gas-phase reaction Ta(NtBu)(OtBu)3 → Ta(NtBu)(OtBu)2 + OtBu by r2SCAN-D4//PBE0-D3(BJ) (remark: not checked against measurements) -> bond dissociation energy at 298 K (as an enthalpy) 470.6 kJ/mol
the gas-phase reaction TeMe(iPr) → TeMe + iPr by CCSD(T)//PBE0-D3(BJ) (remark: spin-orbit coupling is treated only roughly) -> bond dissociation energy at 298 K (as an enthalpy) 210.1 kJ/mol
gas-phase reaction Zr(OMe)3(OSiMe3) → Zr(OMe)3 + OSiMe3 by ωB97M-V//PBE0-D3(BJ) (remark: not checked against measurements) -> bond dissociation energy at 298 K (as an enthalpy) 547.1 kJ/mol, ΔGr at 298 K and 1 bar 489 kJ/mol, ΔGr at 500 K and 1 bar 446 kJ/mol, ΔGr at 700 K and 1 bar 402 kJ/mol
gas-phase reaction Hf(MeCp)Me3 → Hf(MeCp)Me2 + Me by PBE0-D3(BJ) (remark: not checked against measurements) -> bond dissociation energy at 298 K (as an enthalpy) 318.5 kJ/mol, reaction entropy at 298 K and 1 bar 166 J/(mol K)
gas-phase reaction AlMeCl2(AsH3) → AlMeCl2 + AsH3 by ωB97M(2)//PBE0-D3(BJ) (remark: this method missed its lab check) -> bond dissociation energy at 298 K (as an enthalpy) 45.9 kJ/mol
gas-phase reaction ReI2 → ReI + I by ωB97M-V//PBE0-D3(BJ) (remark: a ground state's spin is unsure) -> bond dissociation energy at 298 K (as an enthalpy) 316.9 kJ/mol, ΔGr at 298 K and 1 bar 278 kJ/mol, ΔGr at 500 K and 1 bar 249 kJ/mol, ΔGr at 700 K and 1 bar 220 kJ/mol
gas-phase reaction NiF2 → NiF + F by PBE0-D3(BJ) -> bond dissociation energy at 298 K (as an enthalpy) 485.4 kJ/mol, reaction entropy at 298 K and 1 bar 128 J/(mol K)
gas-phase reaction ZrEt(OMe)3 → Zr(OMe)3 + Et by r2SCAN-D4//PBE0-D3(BJ) (remark: not checked against measurements) -> bond dissociation energy at 298 K (as an enthalpy) 250.1 kJ/mol